{"compound": "half-Heusler SnAuMg", "system": "r2SCAN structure", "method": "PBEsol + Boltzmann transport with a constant relaxation time", "remark": "the same calculation in r2SCAN missed its lab check on Hall coefficients for a constant mean free path", "ordinary low-field Hall coefficient R_H at 295 K (negative for electrons) [×10⁻¹⁰ m³/C]": 2.50}